First-principles data

RaGa2Br6 (R3) by r²SCAN+D3(BJ) -> average volume per atom 37 Å^3/atom
ZnAlBTe4 (I-4) by DFT (PBEsol) -> average electron effective mass 0.41 m_e
Y4Al3GaO12 (P-1) by MACE-MPA-0+D3(BJ) (machine-learned potential) -> average volume per atom 11 Å^3/atom
SrTiPt2Ga (I-4m2), -0.5% biaxial strain in the (001) plane by r2SCAN meta-GGA (remark: without LO-TO splitting) -> top zone-centre optical mode 248 cm⁻¹